crystal, symmetry, system, functional, result
Mg2PN3, Cmc21, "In substituting for P, 1 in 8", DFT-r2SCAN, total spin moment per cell 2 μB; maximum local spin moment 0.523 μB
W-Rh-Ni compound WRhNi6, #139, "(100) surface plane, 5.5 Å film", DFT-PBEsol, total magnetic moment per atom 0.1 μ_B/atom